First-principles data

When TaBiPb$_{2}$O$_{6}$ (space group Pmm2, no. 25) is calculated with rVV10, the hole mass (harmonic mean over directions) is 1.407 m_e. When ScGa$_{4}$InN$_{6}$ (space group Cm, no. 8) (on the lattice of InGa4AlN6) is calculated with revPBE, the hole mass (harmonic mean over directions) is 0.561 m_e. We ran PBE on Sn$_{3}$PO$_{4}$F$_{3}$ (space group R3, no. 146) (+1% biaxial strain in the (0001) plane, other dimensions held) (remark: doubtful) and found that its hole mass (harmonic mean over directions) is 4.423 m_e. We ran PBE on HfLa$_{2}$GeO$_{7}$ (space group Cm, no. 8) (at 5 GPa) (remark: doubtful) and found that its hole mass (harmonic mean over directions) is 3.590 m_e.